Calculated properties

With r2SCAN+rVV10, we obtain for FrTh2As3 (P63/mmc) a formation enthalpy of -1.29 eV atom⁻¹. Calculations on Al8In10P20SiZn (P1) with derived from HSE06, and from the study of doping limits (r2SCAN+rVV10, against HSE06's band edges) yield a width of the Fermi-level window between the doping limits of 0.63 eV. Calculations on Pb2RuO6 (P42/mnm) with r2SCAN yield a maximum atomic magnetic moment μ_max of 1.17 μ_B, a spontaneous magnetization of 0.00 T, a modulus of the electron spin polarization P(EF) of 0.00 % and a FM stabilisation energy against the most favourable competing order of -8 meV per magnetic atom. Calculations on BiMgZnVO6 (P21/m) with r2SCAN yield a shear elastic modulus of 40 GPa and a Young's modulus E of 105 GPa. With r2SCAN+rVV10, we obtain for carbon subsulfide (Cmce) a net magnetic moment μ of 0.00 μB/atom. With HSE06, we obtain for Cd2Cr3IrSe8 (P4332) a computed energy band gap of 1.41 eV. With r2SCAN, we obtain for Au4BPt5 (Cmcm) an incompressibility of 199 GPa. Calculations on GeLa3NaTe3 (I4132) with HSE06 yield a computed energy band gap of 0.52 eV.